| formula | symmetry | functional | net moment [μB/atom] |
|---|---|---|---|
| KLiSi2O5 | P21 | r2SCAN | 0.0 |
| Hg(OH)F | P2_12_12_1 | r2SCAN+D4 | 0.0 |
| IrCuB | Fdd2 | r2SCAN | 0.0 |
| Li6NiSi2 | P3m1 | r2SCAN | 0.0 |
| Ca3NiN | Cmcm | r2SCAN | 0.0 |
| Li2IrGa | F-43m | r2SCAN | 0.0 |
| TlAuCl4 | P-1 | r2SCAN+rVV10 | 0.0 |
| KPb3SbTe5 | R3m | r2SCAN+rVV10 | 0.0 |
| Li3Cu2P2 | P-4m2 | PBEsol | 0.0 |
| LuY2BeB5 | Amm2 | r2SCAN | 0.0 |
| TlPb2SbS4 | Cm | r2SCAN | 0.0 |
| LaLuMg2 | Fm-3m | r2SCAN | 0.0 |
| BaZrO2F2 | Cmc2_1 | r2SCAN | 0.0 |
| CaCu2S2 | P-3m1 | r2SCAN+rVV10 | 0.0 |
| ScOI | Pmmn | vdW-DF-cx | 0.0 |
| Sb2TeSe2 | R3m | optB86b-vdW | 0.0 |